{"compound": "LaPdAl", "space_group": "Pnma", "method": "r2SCAN meta-GGA", "energy of formation [eV per atom]": -0.85}
{"compound": "Ca2VRh3", "space_group": "R-3m", "method": "r2SCAN meta-GGA", "remark": "doubtful: it includes the strain energy of another functional's geometry", "energy of formation [eV per atom]": -0.41}
{"compound": "Cs2Sr2AsSb", "space_group": "P4mm", "method": "DFT-LDA", "energy of formation [eV per atom]": -0.85}
{"compound": "Sr6ZnAl", "space_group": "No. 65", "method": "DFT (PBEsol)", "energy of formation [eV per atom]": -0.06}
{"compound": "InGeTe2", "space_group": "No. 227", "method": "r2SCAN meta-GGA", "energy of formation [eV per atom]": -0.18}
{"compound": "Rb2AuBr7", "space_group": "No. 139", "method": "PET-MAD-S 1.6 (machine-learned potential)", "energy of formation [eV per atom]": -1.06}
{"compound": "Sc8Fe2InGa5", "space_group": "No. 139", "method": "DFT (PBEsol)", "energy of formation [eV per atom]": -0.52}
{"compound": "PbHg3S2Se2", "space_group": "Pmm2", "system": "Amm2 order", "method": "HSE06 hybrid DFT", "energy of formation [eV per atom]": -0.26}